{"formula": "Sr2TcO4", "case": "slab model of the (001) surface, approximately 13 Å thick, with Ba on the outermost Sr sites", "xc": "PBEsol", "density of states N(E) averaged over approximately EF ± 0.2 eV [states/eV per atom]": 0.312}
{"formula": "ScRhAs", "sg": "P-62m", "case": "(10-10) surface, 11.4 Å film", "xc": "r²SCAN+SOC", "density of states N(E) averaged over approximately EF ± 0.2 eV [states/eV per atom]": 0.633}
{"formula": "CoNi2", "case": "slab model of the (0001) surface, ~12 Å slab cut parallel to {111} of the cubic parent structure, with Pt occupying the outermost Ni sites", "xc": "r2SCAN", "density of states N(E) averaged over approximately EF ± 0.2 eV [states/eV per atom]": 0.977, "spin polarization around the Fermi energy [%]": -70.50, "maximum site-projected spin moment [μ_B]": 1.966}
{"formula": "LaGa3", "sg": "C2/m", "case": "(001) facet, 20.8 Å thick film", "xc": "BEEF-vdW", "density of states N(E) averaged over approximately EF ± 0.2 eV [states/eV per atom]": 0.330}